First-principles data

HSE06 run on Ag2ClBr(100) (space group No. 42), 11.2 Å film finished: mean NN distance = 2.565 Å, film thickness measured between the outermost atomic centers = 9.988 Å, minimum nearest-neighbour distance = 2.454 Å
PBEsol run on Nb3MoCo8 (space group No. 8) finished: DOS near EF (about ±0.4 eV) = 1.507 states/eV per atom
OFR2 run on ZrCo3B2 (space group No. 191), Ga incorporated on the B sublattice (Ga_B), 1 in 12 finished: DOS near EF (about ±0.4 eV) = 0.527 states/eV per atom
r2SCAN run on Hf4GaGeC2 (space group No. 187) finished: unit-cell parameter a = 3.290 Å, unit-cell edge length c = 13.66 Å, density ρ = 11.41 g cm⁻³, mean NN distance = 2.425 Å, minimum nearest-neighbour distance = 2.271 Å